Calculations on the GaRh2CaGe(1 0 0) surface [I4mm] (10.4 Å slab) with SG4 yield an electron work function of 4.0 eV.